Compound	Symmetry	Functional	Reflectance at 450 nm [%]	Reflectance at 550 nm [%]	Reflectance at 633 nm [%]	Reflectance at 650 nm [%]
YMg₅Pt₂	Immm, orthorhombic	r2SCAN	65	69	71	72
Sr₂MnCrO₆	P4/mmm, tetragonal	r2SCAN+U	28	25	22	23
Ti₃Sn	Pm3̄n, cubic	r2SCAN	51	54	54	54
CsHgPo	Immm, orthorhombic	r2SCAN+rVV10	33	27	29	29